Computed values

HfO2/SiO2 on Si0.5Ge0.5(001) strained to Si, O atom (bonded to 2 Si at 1.67 to 1.69 Å and 1 Hf at 2.48 Å; 0.6 Å into the amorphous SiO2 from the SiO2/HfO2 interface nearest the channel's lower face) in a stack / PBEsol ΔSCF on HSE06 geometries (remark: atoms' shifts narrowly missed their lab check; one small model of the interface; the alloy is an ordered stand-in) / core-level O 1s binding-energy shift (relative to the mean line inside the amorphous SiO2 on the channel's upper face) 0.45 eV / initial-state part of the O 1s shift (relative to the mean line inside the amorphous SiO2 on the channel's upper face) 0.71 eV / final-state (screening) part of the O 1s shift (relative to the mean line inside the amorphous SiO2 on the channel's upper face) -0.26 eV
Al (Fm-3m), random distribution of Ir on the Al sublattice, 2.9 for every 100 atomic sites of the perfect crystal / r²SCAN on PBEsol geometries / rough share of the projected density of states at the Fermi level (on Al) 84 % / rough share of the projected density of states at the Fermi level (on Ir) 16 %
Ga1 P1 (F-43m), lattice Ga atom given an initial recoil energy, one simulation of a primary knock-on atom with 4 bonds to phosphorus, 0 K cell of 144 atoms, launched with 9.95 eV roughly 3° off [-1-1-1] and 68° from head-on toward a bonded neighbor, launch line passing 2.1 Å from the phosphorus atom 4.0 Å ahead / r2SCAN (remark: not checked against measurements) / potential energy over the perfect crystal's (at the trajectory's highest frame) 8.92 eV
isolated Ru adatom at the A step of stepped Ru(0001), the step having a square microfacet and Co in every third edge site / transition-state theory on r²SCAN+rVV10 with PBEsol's prefactor (remark: this method missed its lab check on barriers; functionals disagree on its spin; the added element's arrangement is assumed) / rate per path of hopping on the terrace (25 °C) 190 s⁻¹ / rate per path of hopping on the terrace (100 °C) 22000 s⁻¹ / rate per path of hopping on the terrace (250 °C) 5.1e+06 s⁻¹ / rate per path of hopping on the terrace (400 °C) 1e+08 s⁻¹
trivalent Ge center back-bonded to two Ge atoms and one O atom near the Ge(001)/Al2O3 interface, 0.9 Å into the Ge from interface 1, the upper (001) face of Ge against Al2O3, total charge -1, reaction: Ge-H + H in a bond of the channel → bare Ge + H2 / r²SCAN + harmonic transition-state theory (remark: one path at one site in one model; only H's modes are counted; no tunnelling; not checked against measurements) / kinetic isotope effect on the reverse rate, hydrogen over deuterium (at 125 °C) 2.5 / kinetic isotope effect on the reverse rate, hydrogen over deuterium (at 400 °C) 2.2
(101) surface of α-cristobalite SiO2 with 4.9 Q³ silanols/nm², band of the antisymmetric Sn-O stretch of OH bonded to Sn (one mode per cell) at the reacting site before the step Sn-O-H* + HfCl4 → Sn-O-HfCl3* + HCl (earlier: SnCl4 binds at O-H and loses Cl as HCl, then H2O replaces the grafted group's Cl with OH, releasing HCl (three times)), in-plane cell area of 1.6 nm² / r²SCAN+rVV10 (remark: not checked against measurements) / infrared intensity (per cell, field normal to the surface) 2.6 km/mol
gaseous ZnCl(NMe2), name: chloro(dimethylamido)zinc / G0W0@ωB97X-D3(BJ)//ωB97X-D3(BJ) (remark: not checked against measurements) / binding energy of occupied level 8 (counted from the highest, with levels of like energy grouped) 15.5 eV / binding energy of occupied level 9 (counted from the highest, with levels of like energy grouped) 15.9 eV / binding energy of occupied level 10 (counted from the highest, with levels of like energy grouped) 17.7 eV / binding energy of occupied level 11 (counted from the highest, with levels of like energy grouped) 17.9 eV / binding energy of occupied level 12 (counted from the highest, with levels of like energy grouped) 20.4 eV / binding energy of occupied level 13 (counted from the highest, with levels of like energy grouped) 23.0 eV
wurtzite AlN:Mg,Zr (12.5 cation% Mg, 12.5 cation% Zr, dopants filling adjacent basal cation planes sequentially), no applied stress, Al36Mg6Zr6N48 supercell, polarization reversed uniformly by way of the layered hexagonal phase / HSE06 on r²SCAN+rVV10 geometries (remark: not checked against measurements) / switching barrier 168.7 meV per formula unit
As1 Ga1 (F-43m), substitutional Te on the As site at the Ga-core undissociated 60° dislocation, Burgers vector 1/2⟨110⟩, line along ⟨110⟩, glide plane (111), core structure: glide set, with a 5/7 ring and a single period, one defect per 16.0 Å of line / r2SCAN / distance from Te to its nearest atom (at the core, charge +1) 2.69 Å / Löwdin charge of Te (at the core, charge +1) 0.19 e / distance of its best site from the core's centre (charge +1) 3.3 Å / excess Voronoi volume of its best site in the clean core (charge +1) 15.2 %
corundum (Al2O3), Cl substitutional on O paired with a Ga substitutional on Al, ground-state configuration in each charge state / HSE06 (remark: the supercell may bias an open shell's anisotropy; not checked against measurements) / lowest principal value of the elastic dipole (positive if it expands the crystal) (charge +2, Fermi level at the valence band top) 18.5 eV / middle principal value of the elastic dipole (positive if it expands the crystal) (charge +2, Fermi level at the valence band top) 22.4 eV / highest principal value of the elastic dipole (positive if it expands the crystal) (charge +2, Fermi level at the valence band top) 39.3 eV
aqueous conversion of [In(C2H3O2)3(H2O)3] (octahedral, singlet, ligand bound by 3 carboxyl O) to [In(C2H3O2)3(H2O)2] (pentagonal bipyramidal, singlet, ligand bound by 5 carboxyl O), balanced by liquid water; ligand, in any protonation state: acetate / PBE0-D3(BJ)/SMD//B3LYP-D4 with no outer waters (remark: not checked against measurements) / standard Gibbs energy change at 25 °C 5.3 kJ/mol
a-InGaZnO (In:Ga:Zn = 3:1:1), In atom (neighbours O at 2.09, 2.09, 2.16 and 2.24 Å; H at 2.23 Å; nearest metal Ga at 2.83 Å; 2.1 Å from the defect) at an O vacancy with one H 3.0 Å away (charge 0; as H on metal; the missing O was bonded to 2 In, 1 Ga and 1 Zn; the metals nearest to the vacant site are In at 2.0 Å, In at 2.1 Å, In at 2.5 Å, Zn at 2.6 Å and Ga at 3.2 Å) / r2SCAN (remark: a learned potential made the glass; this form is never the stable one in HSE06) / net s spin on the atom (in its PAW sphere) 0.044 electrons / net p spin on the atom (in its PAW sphere) 0.036 electrons / net d spin on the atom (in its PAW sphere) 0.009 electrons